compound	symmetry	system	method	remark	mean electron effective mass [m_e]
BiOI	-	sheet, +1.5% biaxial strain in its plane	LDA	-	0.17
RbIn2GaI4	P2/m	-	GAM	doubtful	0.38
CuV<sub>2</sub>O<sub>6</sub>	No. 2	-	HISS	-	2.35
RaAs<sub>2</sub>O<sub>6</sub>	No. 162	ε_[1-100] = +0.8%, uniaxial	SOGGA	-	0.40
C6H12Se2	P-1	-	rVV10	-	2.55
CdI2-type YbI<sub>2</sub>	-	-	rVV10	doubtful: two programs disagree under rVV10	0.50
SnSe	P21/m	-	r2SCAN-L	-	0.26
MgHgZn2Te4	R3m	-	r²SCAN	-	0.09